Calculated properties

MgCu2In (P6_3/mmc, #194), neutral antisite Mg on the Cu sublattice, 32-atom cell; HSE; D(E) averaged from about 0.4 eV below to about 0.4 eV above EF: 0.241 states/eV per atom
CaLa4Te5 (I4/m, #87), neutral C interstitial, 30-atom cell, from the pure elements; r²SCAN; ΔEf: 0.97 eV
RuCuAl3 (I4mm, #107); r²SCAN; D(E) averaged from about 0.4 eV below to about 0.4 eV above EF: 0.273 states/eV per atom
ordered Mg0.75Zn0.25O (Imm2, #44), (100) slab, 3.5 Å film; HISS; computed electronic band gap: 4.51 eV
Ca2PdH4 (I4/mmm), (100) surface, 3.5 Å film; r²SCAN; surface formation energy: 0.64 J/m2
Li2SnS2Se (Cmc2_1, #36); TM; hole effective mass mh* harmonically averaged over directions: 0.709 m0
GaTaO4 (I4_1md, #109); GGA-PBEsol; θD from elastic constants: 531.8 K
Ta3Mo5C4N4 (Cm, #8), B replacing C (site 3 of 3), 1 in 8; MS-PBEl; D(E) averaged from about 0.4 eV below to about 0.4 eV above EF: 0.314 states/eV per atom
BaFeP (P4/nmm), (101) surface, 10.6 Å film; GGA-PBEsol; vacuum work function: 3.06 eV
Pd6CuZn2 (Fmmm, #69), (100) slab, 4.0 Å film; r²SCAN; vacuum work function: 5.01 eV
NaCa3Bi2H (Immm, #71), (100) slab, 11.5 Å film; PET-OMat-S (machine-learned potential); surface formation energy: 0.68 J/m2
NbMo5PtAg (Pmm2), neutral Mo-on-Nb antisite, 32-atom cell, from the pure elements; r²SCAN; ΔEf: 0.41 eV
Sc5AuCu4 (P4/mmm, #123), (101) slab, 12.7 Å film; SCAN+rVV10 (remark: doubtful: it includes the strain energy of another functional's geometry); surface formation energy: 1.84 J/m2
Tl2TcF6 (P-3m1), Hg substituting for Tl, 1 in 6; DFT-LDA (remark: doubtful: the average over energy may be far from the value at the Fermi level itself, and can even change the other way); D(E) averaged from about 0.4 eV below to about 0.4 eV above EF: 0.895 states/eV per atom
Pd3Se4 (P-1, #2), Te replacing Se (5-fold site), 1 in 20; GGA-PBEsol; cell parameter a: 3.867 angstrom; lattice parameter b: 6.365 angstrom; lattice constant c: 6.524 angstrom; mean dopant-site bond length (CN = 5): 2.688 angstrom; change in average atomic volume: 1.063 %
Ba3Sn2O7 (I4/mmm, #139), Fe replacing Sn, 1 in 4; AM05; total magnetization of the cell: 4 Bohr magnetons; maximum atom-resolved spin moment: 3.113 Bohr magnetons